NiCu3 intermetallic [Cmmm, No. 65], (100) in-plane biaxial strain of +2.4%, no out-of-plane cell relaxation by DFT (LDA) → near-Fermi-level density of states (DOS, window half-width ≈ 0.2 eV) 0.513 states/eV per atom, average band velocity magnitude at E_F 4.916 10⁵ m/s
AgSbCl4 [C2/m], +2% biaxial strain in the (100) plane by PBE+D3(BJ) → ΔE vs. the undeformed cell 2.235 meV/atom, average in-plane stress (σ_xx + σ_yy)/2 (tensile > 0) 0.735 GPa
scandium yttrium aluminum nitride Sc2Y2AlN5 [C2/m, No. 12] by WC (remark: doubtful: the gap is so narrow that the bands may be inverted) → hole eff. mass (directional harmonic avg.) 0.399 m_e
cubic Rh2CuO4, (001) plane strained biaxially by -0.5% by DFT (PBEsol) → ρ 7.189 g/cm3, mean nearest-neighbour (NN) spacing 2.014 angstrom, smallest first-neighbour distance of copper 2.005 angstrom, first-shell Cu bond distance (max.) 2.005 angstrom, lattice strain Δd/d_0 of the (001) planes 0.874 %
SnZrSi2O8 [Amm2], at 1.5 GPa by DFT (PBE) → conduction-band effective mass 0.36 m_e
WSeTe [Pnma, No. 62] by r²SCAN+rVV10 (remark: doubtful: it includes the strain energy of another functional's geometry) → E_f -0.32 eV atom⁻¹
Cd6Ca2SiGe [P4mm, No. 99], -0.8% [001] uniaxial strain by DFT (PBE) (remark: doubtful) → near-Fermi-level density of states (DOS, window half-width ≈ 0.2 eV) 0.342 states/eV per atom
tin platinum sulfide SnPtS4 [Imma, No. 74] by DFT (PBE) → calculated band-gap energy 0.79 eV
Pt2Ni2Ga3Al3 intermetallic [Pm, No. 6] by DFT (PBE) → unit-cell edge length a 5.100 angstrom, cell length b 4.165 angstrom, c-axis lattice parameter 7.223 angstrom, ρ 8.632 g/cm3, mean nearest-neighbour (NN) spacing 2.489 angstrom, lattice parameter β (conventional cell) 90.05 °
tin silicide SnSi2 [P3m1, No. 156] by DFT (PBE) → atomic volume 25.0 Å³/atom
PtNi2Cu4 intermetallic [R3m, No. 160] by PET-OMat-S (machine-learned potential) → E_f 0.00 eV atom⁻¹
ScFe4Ag2In2 [P63/mmc] by DFT (PBE) → E_f 0.21 eV atom⁻¹
In6P5As [P3m1, No. 156] by DFT (PBEsol) → elastic stiffness constant C33 121.1 GPa, elastic stiffness constant C44 27.39 GPa
Ga2BAs3 [P3m1, No. 156], (0001) plane strained biaxially by -1% by DFT (PBE) (remark: without LO-TO splitting) → highest optical phonon frequency at Γ 609 cm⁻¹
MoCo3Ge4 [R3] by DFT (PBEsol) → net magnetic moment μ 0.06 μB per atom
tantalum niobium vanadium nitride TaNbVN3 [P-6m2, No. 187], P-6m2 configuration, 14% heteroatomic pairs by PET-OMat-S (machine-learned potential) → incompressibility 320 GPa
Pd2PtCo3O6 [C2/m], at 10 GPa by PW91 → atomic volume 10.1 Å³/atom
TiNbRu2 [P4/mmm] by MS2 → near-Fermi-level density of states (DOS, window half-width ≈ 0.2 eV) 0.671 states/eV per atom, average band velocity magnitude at E_F 3.777 10⁵ m/s
SiGe [I-4m2] by DFT (PBEsol) → calculated band-gap energy 0.37 eV; vs observed: Si0.5Ge0.5 (alloy, amorphous): optical gap 1.43 eV (film, hydrogenated a-Si,Ge:H, about 50 at.% Ge, magnetron sputtered, Tauc plot)
NiPt intermetallic [R-3m, No. 166], (0001) plane strained biaxially by -1% by DFT (PBE) → atomic volume 13.4 Å³/atom
LaBiIn2O6 [P-3m1] by WC → calculated band-gap energy 1.47 eV
Ca2TiSnO6 [P4/mmm], at 12 GPa by DFT (PBEsol) (remark: doubtful) → conduction-band effective mass 0.60 m_e
CuAu-ordered Ga2SbAs [P-4m2], +1.5% biaxial strain in the (100) plane by B3LYP (remark: doubtful: it includes the strain energy of another functional's geometry) → ΔE vs. the undeformed cell -3.288 meV/atom
scandium lead bismuth oxide ScPb2BiO6 [Fm-3m, No. 225], at the lattice parameters of ScPb2TaO6 by AM05 → calculated lowest direct band-gap energy E_dir 2.364 eV